First-principles data

With TASK on r2SCAN+rVV10 geometries, we obtain for 2H-MoS2 (P63/mmc) with Tc on 4.17% of the Mo sites (7.7×10²⁰ cm⁻³) (bulk layered crystal, periodic array of neutral dopants, at the undoped r2SCAN+rVV10 lattice, site symmetry mm2, no spin-orbit coupling) (remark: not checked against measurements; another form is close in energy, and other methods may prefer it) a centroid of the minority-spin Tc d resonance in the conduction band, measured from the valence band maximum of 1.37 eV, a lowest energy of the minority-spin Tc d-like level lying in the conduction band, measured from the valence-band maximum of 1.24 eV, a top of the minority-spin Tc d-derived conduction-band states, measured from the valence band maximum of 1.50 eV, a filling of the minority-spin CB level with Tc d character of 0.0 % and a fraction on the technetium atom of the minority-spin Tc d level in the conduction band of 28 %.